First-principles data

Formula	Case	Functional	Remark	Result
InGaZnO4 quenched into the amorphous state at 270 K ps⁻¹	O atom (neighbours In at 2.06 Å (which has 5 O), In at 2.06 Å (5 O), In at 2.10 Å (5 O); 3.3 Å from the defect) at an O vacancy (charge 0; the missing O was bonded to 2 In and 1 Ga; nearest metals Ga at 1.6 Å, In at 1.7 Å, In at 2.5 Å, In at 3.5 Å and In at 3.5 Å), convolved with a 1 eV broadening function, energies calibrated on the observed peak of ZnO	r2SCAN with a full core hole	not checked against measurements; a learned potential made the glass	absolute height of the 1st of 3 peaks in the oxygen K-edge absorption spectrum 0.85 Mb; absolute height of the 2nd of 3 peaks in the oxygen K-edge absorption spectrum 0.71 Mb; photoabsorption cross-section σ at the 3rd of 3 O K-edge peaks 0.45 Mb
amorphous oxide with a metal composition of In:Ga:Zn = 2:1:2	O atom (neighbours Zn at 2.05 Å (which has 4 O), In at 2.16 Å (5 O), In at 2.32 Å (5 O), In at 2.32 Å (5 O)), undefected host, quenched structure no. 1, broadening width 1 eV, energies corrected to reproduce the experimental peak in ZnO	r2SCAN with a full core hole	not checked against measurements; a learned potential made the glass	absolute height of the 1st of 5 peaks in the oxygen K-edge absorption spectrum 1.09 Mb; absolute height of the 2nd of 5 peaks in the oxygen K-edge absorption spectrum 0.54 Mb; photoabsorption cross-section σ at the 3rd of 5 O K-edge peaks 0.61 Mb; O K-edge XAS peak cross-section (peak 4 of 5) 0.59 Mb; O K-edge XAS peak cross-section (peak 5 of 5) 0.44 Mb